r2SCAN with HSE06 band edges predicts that the Cu_Be defect in wurtzite BeO (No. 186) has an unpaired-electron count n_unp at a net charge of +2 of 1, an unpaired-electron count n_unp at a net charge of +1 of 2, an unpaired-electron count n_unp at a net charge of 0 of 1, an unpaired-electron count n_unp at a net charge of -1 of 0.00 and an unpaired-electron count n_unp at a net charge of -3 of 0.00.